Crystal, Symmetry, System, Method, Result
BaPo (barium polonide), "Fm-3m, No. 225", -, r2SCAN, bulk elastic modulus 28 GPa
beta′-lithium nickel phosphate, -, (011) surface, r2SCAN+U, surface energy per unit area 0.92 J m-2